DFT results

DFT (r2SCAN) gives Cl substituting for Ti at the (011) twin boundary in C54 TiSi2 (substituting on the most open Ti site, one solute atom per 1.13 nm², with a the shortest axis and c the longest) (remark: not checked against measurements; the solute relaxes over 1 Å off that site) a bulk-to-segregation-site energy difference for the solute, substitutional in bulk TiSi2 as reference (negative = exothermic segregation) of -1.19 eV.